Compound  Symmetry  Case  measured  Theory  Calculated band-gap energy [eV]
TiNb3B4  Pmm2  -  -  HSEsol+SOC  0.00
CV2  P-3m1  +3.6% shear strain between [0001] and [1-100]  unstrained VC0.5 (alloy, orthorhombic, Pbcn): band gap = 0 eV (a metal, no gap)  DFT (PBEsol)  0.00
tetragonal zirconium monosulfide (ZrS)  P4/nmm, no. 129  +2% biaxial strain in the (001) plane, other dimensions held  unstrained ZrS (NaCl type, Fm-3m): band gap = 0 eV (a metal, no gap)  HSE03  0.00
monoclinic Nb1 Pd2  C2/m, no. 12  -  -  hybrid DFT (HSE06)  0.00
orthorhombic vanadium monosulfide (VS)  Pnma, no. 62  +2.25% shear strain between [001] and [100]  -  HISS  0.00
TiPtSi  F-43m  at 6 GPa  -  DSH  1.58
orthorhombic Nb5 Pb1  Cmmm, no. 65  -  -  hybrid DFT (HSE06)  0.00
monoclinic Pd1 S3 Si1  C2/m, no. 12  -2.25% uniaxial strain along [010]  -  hybrid DFT (HSE06)  2.30
orthorhombic As1 Ca1 H1  Pnma, no. 62  -  -  hybrid DFT (HSE06)  1.25
orthorhombic tin(II) sulfide  Pnma, no. 62  +3% biaxial strain in the (001) plane, other dimensions held  unstrained SnS (orthorhombic, Pnma): band gap = 1.1 eV (approximate)  hybrid DFT (HSE06)  1.79
hexagonal Mg2 Ru1 Sn1  P6$_{3}$/mmc, no. 194  on the lattice of Mg2RuGa  -  HSE12s  0.00
trigonal Al2 C2 Nb3 Zr1  P3m1, no. 156  -  -  DFT (PBEsol)  0.00
cubic H1 Sn1 Zr3  Pm$\bar{3}$m, no. 221  on the lattice of Ti3SnH  -  DFT (r2SCAN)  0.00
trigonal Hf2 S10 Sn3  P$\bar{3}$m1, no. 164  +1.8% shear strain between [11-20] and [0001]  -  DD-r2SCANH+SOC  2.21
orthorhombic Ga1 In1 S2 Se1  Cmc2$_{1}$, no. 36  -2.25% uniaxial strain along [010], other dimensions held  -  GW (G0W0@r2SCAN)  2.52
ScHfAg4  P4/mmm  -  -  LDA+SOC  0.00